Calculated properties

With rev-vdW-DF2, we obtain for the band of the bend of OH bonded to Si (mixed with the motion of the slab's own bonds; the higher in wavenumber of 2 such; 2 modes per cell) at the reacting site before the step O-H* + SiMe3Cl → O-SiMe2Cl* + CH4 on α-cristobalite SiO$_{2}$(101) surface with 4.9 single silanol groups per nm² (cell area 1.6 nm²) (remark: such values missed their lab check in r2SCAN+rVV10) an ω$_{harm}$ (intensity-weighted mean) of 976 1/cm.
Calculations on the band of the rock of CH3 bonded to N (mixed with the rock of CH3 bonded to C; the higher in wavenumber of 2 such; one mode per cell) at the reacting site after the step Si-H* + Hf(NEtMe)4 → Si-NEtMe* + HfH(NEtMe)3 on Si(100)-(2×1) with the dangling bond of each dimer atom saturated by H (cell area 1.2 nm²) with r2SCAN+rVV10 (remark: the product may have lower forms) yield a wave number (harmonic) of 1240 1/cm.